First-principles data

formula, space group, theory, site moments (Mn) [μB], site moments (Np) [μB]
Na2MnNpCl8, "P2/m, No. 10", r2SCAN+U+rVV10, 4.40, 2.87